## Hf₂ZnSb₃ (P-4m2, no. 115)
r2SCAN results
net moment: 0.0 μB per atom

## Ca2LaMoO5N (Cmc21)
r2SCAN results
net moment: 0.0 μB per atom

## Cd₂Zn₄(NH₂)₃F₉ (Cmc2₁, no. 36)
HSE06 results
net moment: 0.0 μB per atom

## AgIn5S8 (F-43m)
r2SCAN results
net moment: 0.0 μB per atom

## TiTc2 (Cmmm)
r2SCAN results
net moment: 0.0 μB per atom

## UTaC₂ (R-3m, no. 166)
r2SCAN results
net moment: 0.0 μB per atom

## RbTa₇Mo₂N₁₀ (Amm2, no. 38)
r²SCAN+rVV10 results
net moment: 0.0 μB per atom

## Zr₂TiN (Immm, no. 71)
r2SCAN results
net moment: 0.0 μB per atom

## KBaPdTaO₆ (R3m, no. 160)
r²SCAN+rVV10 results
net moment: 0.0 μB per atom

## KLa₃Te₄ (R-3m, no. 166)
r²SCAN+rVV10 results
net moment: 0.0 μB per atom

## NiCu₃₁Ge₄ (Pm, no. 6)
r2SCAN results
net moment: 0.0 μB per atom

## Ca₃Lu₄O₉ (C2/m, no. 12)
r2SCAN results
net moment: 0.0 μB per atom

## cubic SrTiO3 (Pm-3m)
HSE06 results
net moment: 0.0 μB per atom

## TaVO5 (P21/c)
r²SCAN+U+rVV10 results
net moment: 0.0 μB per atom

## A15 Zr₃Hg
r2SCAN results
net moment: 0.0 μB per atom

## VPt₈ (I4/mmm, no. 139)
PBEsol results
net moment: 0.0 μB per atom

## LiAlCr₃VO₈ (R3m, no. 160)
r²SCAN+U results
remark: the magnetic order is undecided
net moment: 0.0 μB per atom

## Cu₁₆CdBe₇SnSi₇Te₃₂ (Cm, no. 8)
HSEsol results
net moment: 0.0 μB per atom

## La₁₂AgIr₅O₃₆ (P-1, no. 2)
r2SCAN results
net moment: 0.0 μB per atom

## BaSiC₃ (P6/mmm, no. 191)
r2SCAN results
net moment: 0.0 μB per atom

## NiTi₁₁O₂₄ (C2/m, no. 12)
r²SCAN+U results
net moment: 0.0 μB per atom

## InS (Pnnm)
r2SCAN results
net moment: 0.0 μB per atom

## Sr₅V₃O₁₃ (P-6, no. 174)
HSEsol results
net moment: 0.0 μB per atom

## calcium titanate (R-3c, no. 167)
r²SCAN+U results
net moment: 0.0 μB per atom